Simulation summary

[PBEsol] Al3Pb (Pm-3m) (remark: doubtful: the cell and its end members may not have kept one structure): enthalpy of mixing ΔH_mix with respect to pure Fm-3m lead and Fm-3m aluminum = 285.1 meV per atom